Simulation summary

When a (11-20) slab of Ca1 Pt4 Sn2 Y1 (P-6m2) (9.0 Å slab) is calculated with DFT (PBEsol) (remark: doubtful), the mean density of states in a window of roughly ±0.2 eV centred on E_F is 0.473 states/eV per atom.